{"formula": "m-HfO₂", "case": "Pb-on-Hf substitution, M_tot = 1 μ_B at q = -1, M_tot = 0 μ_B at q = -2", "xc": "DFT-r2SCAN", "remark": "one charge is never the lowest (negative U); the host also self-traps holes; such values missed their lab check", "luminescence band width at 0 K for capture of a hole by the defect with charge -2 [eV]": 0.51}